- MgPtPdGe [F-43m]: PET-OMAD-S (machine-learned potential) lowest optical phonon at the zone centre (negative if imaginary) 80.10 cm⁻¹
- Co5Se8 [I-4m2], neutral V_Se defect (3-fold site), 26-atom cell: DFT-PBEsol density of states within about 0.4 eV of the Fermi level 0.659 states/eV per atom